Computed values

Task: estimate the HSE result for a Ru-for-Ti substitution in ordered PbZr₀.₅Ti₀.₅O₃ in R3m, rhombohedral.
Answer: r_min(Ru–O), charge state q = 0 1.92 Å, distance of the Ru atom from the lattice site, charge 0 0.13 Å, r_min(Ru–O), charge state q = -1 2.02 Å, distance of the Ru atom from the lattice site, charge -1 0.15 Å, r_min(Ru–O), charge state q = -2 2.07 Å and distance of the Ru atom from the lattice site, charge -2 0.17 Å

Q: What does HSE give for an interstitial Ru atom in t-zirconium(IV) oxide (remark: this charge state isn't settled)?
A: The r_min(Ru–O), charge state q = +6 is 1.88 Å, the r_min(Ru–O), charge state q = +3 is 1.98 Å, the r_min(Ru–O), charge state q = +2 is 2.02 Å and the r_min(Ru–O), charge state q = 0 is 2.02 Å.